First-principles data

Crystal  Space group  System  Functional  Remark  Result
the reaction NH* + O* → OH* + N* on Al-terminated Al3Ta(110)  -  -  harmonic transition-state theory on RPBE//rev-vdW-DF2  -  log10 of the forward rate coefficient in s⁻¹ per surface site at 200 °C, for unit coverages of the reactants 2.2; log10 of the forward rate coefficient in s⁻¹ per surface site at 300 °C, for unit coverages of the reactants 4.0; log10 of the forward rate coefficient in s⁻¹ per surface site at 400 °C, for unit coverages of the reactants 5.4; log10 kb (s⁻¹ per site, unit coverages) at 300 °C 11.0
Ru(0001), with a quarter layer of O in hcp hollows (2×2)  -  surface Ru atom (bonded to H, O and 9 Ru; 1.1 Å below the adsorbate-free surface's top heavy atom; one of 6 alike) beside reacted trisilylamine (split into H4NSi3 (on O and Ru) and 5 × H (on Ru)), coverage 0.99 per nm²  r2SCAN+rVV10  other products may be lower  d(Ru–H) 1.96 angstrom; d(Ru–O) 2.01 angstrom; shortest Ru–Ru bond length 2.56 angstrom; longest Ru–Ru bond length 2.84 angstrom
CH2C(OH)CHCO* on Rh(111)  -  -  rev-vdW-DF2  -  zero-point energy change on adsorption (ΔZPE) 0.03 eV; Bader net charge Q_ads -0.46 e; ΔΦ_ads at an area of 1.01 nm² per adsorbate -0.59 eV; highest-frequency harmonic mode of the adsorbate 3500 cm^-1
low-density non-crystalline InGaZnO4 (mass density 4.75 g/cm³)  -  O atom (bonded to 1 In, 1 Ga and 1 Zn; 1.97 Å from the defect) at interstitial H (charge -1; as a hydroxyl; nearest metals In at 2.6 Å, Zn at 2.7 Å, In at 2.7 Å, Ga at 3.0 Å and Ga at 3.1 Å)  HSE06 on r2SCAN geometries  such values missed their lab check; a learned potential made the glass; metals trap two of the electrons, and in HSE06 such forms are almost never as stable as charge +1  ¹⁷O QCC (C_Q) 5.01 MHz
native copper oxide modeled as Cu2O(100) with 5.6 bridging OH nm⁻²  -  tetrakis(dimethylamido)titanium adsorbed, A = 1.43 nm² per cell  rev-vdW-DF2//r2SCAN+rVV10  not checked against measurements  molecular adsorption energy (negative if bound) -0.90 eV
gaseous InH2Et  -  name: ethyldihydridoindium  ωB97M-V//ωB97X-D3(BJ)  -  energy of the optimised cation relative to the vertically ionised molecule -1.04 eV; anion relaxation energy (E_relaxed − E_neutral geometry) -0.30 eV
[Fe(H2O)6]³⁺(aq) + CN⁻(aq) ⇌ [Fe(CN)(H2O)5]²⁺(aq) + H2O  -  ligand, in any protonation state: cyanide  ωB97M-V/SMD//B3LYP-D4 with 12 explicit outer waters  this method missed its lab check; the method's mean absolute error on like measurements is 1.8 log units; a structure keeps a stray imaginary mode  common logarithm of the equilibrium binding constant at 25 °C 6.9; standard molar Gibbs energy of reaction at 25 °C -39.4 kJ/mol
otherwise hydrogen-covered silicon (110) surface  -  reaction Si3H8(g) → SiH(SiH3)2* + H* (dissociative adsorption) at two bonded surface atoms (bare Si and bare Si), A = 1.25 nm² per surface cell  transition-state theory on r2SCAN+rVV10  this method missed its lab check on barriers  log10 r (r in s⁻¹ per free site), from the gas phase at 1 Torr and 400 °C 1.9; log10 r (r in s⁻¹ per free site), from the gas phase at 1 Torr and 600 °C 1.6; log10 r (r in s⁻¹ per free site), from the gas phase at 1 Torr and 800 °C 1.5; log10 r (r in s⁻¹ per free site), from the gas phase at 1 Torr and 1000 °C 1.4; log k (base 10, s⁻¹) referenced to the adsorbed state, T = 400 °C 10.0; log k (base 10, s⁻¹) referenced to the adsorbed state, T = 600 °C 10.6
wurtzite ZnO  P63mc  Li on Zn's site next to Si on Zn's site, charge +1, atom: O with 1 Si at 1.64 Å, 2 Zn at 2.06 Å and 1 Li at 2.22 Å, 1.6 Å from the defect  PBEsol ΔSCF on r2SCAN geometries  such values missed their lab check  EB(O 1s) − EB(O 1s, perfect crystal) 1.31 eV
α-aluminum(III) oxide  R-3c, No. 167  Cu-for-Al substitution (Cu_Al), +1 charge state, S = 1/2, symmetry close to C1  PBEsol on HSE06 geometries  -  combined contribution of all aluminum atoms to the net spin magnetisation 0.01 electrons; combined contribution of all copper atoms to the net spin magnetisation 0.41 electrons; combined contribution of all oxygen atoms to the net spin magnetisation 0.59 electrons
amorphous In-Ga-Zn oxide (In:Ga:Zn = 2:1:3)  -  In atom (neighbours O at 2.15, 2.15, 2.21 and 2.28 Å; H at 1.75 Å; nearest metal Zn at 2.87 Å; 1.75 Å from the defect) at interstitial H (charge -1; as H on metal; nearest metals In at 1.8 Å, In at 2.5 Å, In at 2.9 Å, In at 3.2 Å and Zn at 3.3 Å)  LAK on r2SCAN geometries  such values missed their lab check, which had only other elements; a learned potential made the glass; usually not the lowest form at this charge  ¹¹⁵In NQCC (C_Q) -383 MHz; ηQ 0.23
perovskite-phase SrZrO3  -  epitaxial (110) film at 0% misfit strain, P-1 symmetry, apc ≤ bpc, single-domain state at 0 K, strain held fixed  LDA  not checked against measurements  smallest eigenvalue of the static dielectric tensor 30.2; intermediate principal static dielectric constant 32.3; largest principal component of the total (electronic + ionic) static dielectric tensor 35.6